Computed values

Crystal	Space group	Case	Method	Lowest optical phonon at the zone centre (negative if imaginary) [cm⁻¹]
Ni6In5Sn	R32, no. 155	sheared by +0.75% between the [0001] and [1-100] axes	PET-OMAD-S (machine-learned potential)	56.22